Within LDA, monoclinic ordered Na$_{1.5}$Li$_{0.5}$MnBr$_{2}$Cl$_{2}$ (Pm, monoclinic) (remark: doubtful: it includes the strain energy of another functional's geometry) is found to have an excess enthalpy over a mechanical mixture of Pmm2 Li$_{2}$MnBr$_{2}$Cl$_{2}$ and Pmm2 Na$_{2}$MnBr$_{2}$Cl$_{2}$ of 3.926 meV per atom.
NaLi3Mn2Br4Cl4 (Pm) was studied in LDA (remark: doubtful: it includes the strain energy of another functional's geometry), where its excess enthalpy over a mechanical mixture of Pmm2 Li$_{2}$MnBr$_{2}$Cl$_{2}$ and Pmm2 Na$_{2}$MnBr$_{2}$Cl$_{2}$ equals -0.762 meV per atom.